We ran the study of adsorption in HSE06 (starting from r2SCAN's structures) on Hf<sub>4</sub>CN<sub>3</sub> (01-18) in R-3m and found that its adsorption energy E<sub>ads</sub> of H at the HSE06 level is -0.61 eV.

We ran DFT (r2SCAN) on MnIr<sub>2</sub> in I4<sub>1</sub>/amd and found that its bulk elastic modulus is 260 GPa.